{"compound": "Cs2PoCl6", "space_group": "Fm-3m", "method": "time-dependent r²SCAN", "main peak of electron energy loss by TDDFT [eV]": 21.7}
{"compound": "TaCoP", "space_group": "Pnma", "method": "time-dependent LDA", "main peak of electron energy loss by TDDFT [eV]": 23.9}
{"compound": "Hf3Ta2Ge3C", "space_group": "P63/mcm", "method": "time-dependent r²SCAN", "main peak of electron energy loss by TDDFT [eV]": 20.4}
{"compound": "LuCoB4", "space_group": "Cmmm", "method": "time-dependent LDA", "main peak of electron energy loss by TDDFT [eV]": 22.3}
{"compound": "RbU2O6", "space_group": "P4/nmm", "method": "time-dependent LDA", "main peak of electron energy loss by TDDFT [eV]": 25.1}
{"compound": "LiRu2ZnP2", "space_group": "P4mm", "method": "time-dependent LDA", "main peak of electron energy loss by TDDFT [eV]": 21.3}